Calculated properties

amorphous HfO<sub>2</sub> film surface with an areal OH density of 6.7/nm², HfI4 adsorbed on a full inhibitor layer of butanethiol (bound by BuSH + OH* → C4H9S* + H2O; 3.3 per nm²), less one molecule per cell,, 1.19 nm² surface unit cell, gas-phase pressure of 10 Pa
functional: transition-state theory on r2SCAN+rVV10
remark: not checked against measurements; one patch of a glass that a learned potential made; with estimated vibrations
log10(equilibrium coverage) of the molecularly adsorbed species at 250 °C, as a fraction of sites and with reactions neglected: -0.1

amorphous Al2O3 with 7.2 OH per nm², 1,2-ethanedithiol adsorbed, 1.11 nm² cell, gas at 10 Pa
functional: transition-state theory on ωB97M-V//r2SCAN+rVV10
remark: not checked against measurements; one patch of a glass that a learned potential made; the slab has a lower form
log10(equilibrium coverage) of the molecularly adsorbed species at 250 °C, as a fraction of sites and with reactions neglected: -5.3

amorphous Si<sub>3</sub>N<sub>4</sub> surface with 4.3 NH<sub>2</sub> nm⁻² and 4.3 NH nm⁻², MoCl5 adsorbed on a full inhibitor layer of octylphosphonic acid (bound by OctPO3H2 + NH2* → PC8H18O3* + NH3; 4.3 per nm²), 1.16 nm² surface unit cell, gas-phase pressure of 10 Pa
functional: transition-state theory on HSE06-D3(BJ)//r2SCAN+rVV10
remark: not checked against measurements; one patch of a glass that a learned potential made; the slab has a lower form; with estimated vibrations
log10(equilibrium coverage) of the molecularly adsorbed species at 400 °C, as a fraction of sites and with reactions neglected: -9.1

bare Cu(111) surface, tricarbonyl(trimethylenemethane)ruthenium adsorbed on a full inhibitor layer of 1-octanethiol (bound by OctSH → C8H17S* + ½ H2; 6.1 per nm²), 1.48 nm² surface unit cell, gas-phase pressure of 10 Pa
functional: transition-state theory on rev-vdW-DF2//r2SCAN+rVV10
remark: not checked against measurements; with estimated vibrations
log10(equilibrium coverage) of the molecularly adsorbed species at 250 °C, as a fraction of sites and with reactions neglected: -11.8

bare Mo(110) surface, Mo(CO)6 adsorbed on a full inhibitor layer of pyrrole (bound by pyrrole → C4H4N* + ½ H2; 4.6 per nm²), less one molecule per cell,, 1.54 nm² surface unit cell, gas-phase pressure of 10 Pa
functional: transition-state theory on r2SCAN+rVV10
remark: not checked against measurements; with estimated vibrations
log10(equilibrium coverage) of the molecularly adsorbed species at 250 °C, as a fraction of sites and with reactions neglected: -9.9

bare W(110) surface, tetrakis(ethylmethylamido)hafnium adsorbed on a full inhibitor layer of butylphosphonic acid (bound by BuPO3H2 → PC4H10O3* + ½ H2; 5.4 per nm²), less one molecule per cell,, 1.48 nm² surface unit cell, gas-phase pressure of 10 Pa
functional: transition-state theory on r2SCAN+rVV10
remark: not checked against measurements; the reference layer relaxed to a lower form; with estimated vibrations
log10(equilibrium coverage) of the molecularly adsorbed species at 250 °C, as a fraction of sites and with reactions neglected: -10.7

amorphous SiO<sub>2</sub> film surface with an areal OH density of 4.1/nm², HfCl4 adsorbed on a full inhibitor layer of dichlorodimethylsilane (bound by SiMe2Cl2 + H* → SiC2H6Cl* + HCl; 2.8 per nm²), 1.45 nm² surface unit cell, gas-phase pressure of 10 Pa
functional: transition-state theory on rev-vdW-DF2//r2SCAN+rVV10
remark: not checked against measurements; one patch of a glass that a learned potential made; the slab has a lower form; with estimated vibrations
log10(equilibrium coverage) of the molecularly adsorbed species at 250 °C, as a fraction of sites and with reactions neglected: -9.9

amorphous Ta<sub>2</sub>O<sub>5</sub> film surface with an areal OH density of 4.7/nm², MoO2Cl2 adsorbed on a full inhibitor layer of (dimethylamino)trimethylsilane (bound by SiMe3(NMe2) + H* → SiC3H9* + C2H7N; 3.9 per nm²), less one molecule per cell,, 1.27 nm² surface unit cell, gas-phase pressure of 10 Pa
functional: transition-state theory on HSE06-D3(BJ)//r2SCAN+rVV10
remark: not checked against measurements; one patch of a glass that a learned potential made; the slab has a lower form; with estimated vibrations
log10(equilibrium coverage) of the molecularly adsorbed species at 400 °C, as a fraction of sites and with reactions neglected: -6.7